Simulation summary

According to rev-vdW-DF2, HCl adsorbed on Si-terminated C54-TiSi2(111) precovered with 7.3 Cl per nm² (1.36 nm² cell) (remark: the surface itself rearranges; the layer rearranges into a lower form than its reference; the layer has a lower arrangement that the search missed; may include a further rebuilding of the surface) has an intra-adsorbate Cl–H bond length of 1.31 Å.